First-principles data

Compound  Symmetry  Functional  Most intense Raman peak [cm⁻¹]  Area percentage of the strongest Raman peak  Absolute Raman efficiency of the dominant peak [×10⁻⁹ per cm per sr]  Summed Raman efficiency ΣS_i (all peaks) [×10⁻⁹ per cm per sr]  Mean ε$_{∞}$
Al2 Ca1 O4  P2$_{1}$  r²SCAN  514  39  28  73  2.77